First-principles data

K2PoBr6 [P21/c] was studied in r2SCAN+rVV10, where its formation energy equals -1.2 eV/atom.